Simulation summary

At the revPBE level, a sheet of MoW3S8 (remark: doubtful: it includes the strain energy of another functional's geometry) shows an energy of mixing from WS2 and MoS2 as such sheets of -1.277 meV/atom.